Task: estimate the BEEF-vdW result for 1T-NbTe2 (P-3m1, trigonal).
Answer: frequency of the lowest Γ-point optical mode (negative values denote imaginary frequencies) 102.8 1/cm

Q: What does MACE-MPA-0 (machine-learned potential) give for Ti6Ga2O (P-3m1) (remark: doubtful: the cell is unstable against strain in DFT)?
A: The C44 is 74.96 GPa, the ν (Hill average) is 0.303, the longitudinal sound speed in the polycrystalline material is 6.561 km/s, the polycrystalline shear wave velocity is 3.488 km/s and the Debye temperature from elastic constants is 470.9 K.

Task: estimate the HSE06+D3 result for CaMgSbI (R-3m) (remark: without LO-TO splitting).
Answer: maximum zone-center phonon frequency (no LO-TO splitting) 266 1/cm

Q: What does BLYP give for ordered Sc0.5Al0.5N (Pmmn, orthorhombic) (remark: doubtful: it includes the strain energy of another functional's geometry)?
A: The formation energy from the elements is -1.74 eV per atom.

Q: What does HSE give for Sn5Si2C (P3m1) (at 8 GPa)?
A: The frequency of the lowest Γ-point optical mode (negative values denote imaginary frequencies) is 24.21 1/cm.

Task: estimate the MACE-MPA-0 (machine-learned potential) result for CuNi2Ru (P-6m2, hexagonal).
Answer: shear modulus (VRH average) 81.31 GPa, VRH Young's modulus 212.7 GPa, C11 303.6 GPa, C12 144.2 GPa, C13 106.2 GPa and C33 341.2 GPa

Task: estimate the r²SCAN result for ordered In0.5Ga0.5P0.25As0.75 (P3m1, trigonal) (+1.2% axial strain in the [0001] direction).
Answer: frequency of the lowest Γ-point optical mode (negative values denote imaginary frequencies) 40.35 1/cm

Q: What does r²SCAN-L give for PdSbAs (Pmn21) (+0.8% biaxial strain in the (001) plane)?
A: The mean atomic volume is 21.9 Å3/atom.